crystal; space group; case; theory; result
hexagonal Cr5Ge3C; P63/mcm; [0001] axis strained uniaxially by -1.2%; r²SCAN; "N(E) within ~0.4 eV of E_F 0.655 states/eV per atom; spin polarization around the Fermi energy 22.77 %; largest local magnetic moment (spin contribution) 2.223 μB"
NaIn4I5; R-3m; -; HSE06; formation enthalpy -0.7 eV per atom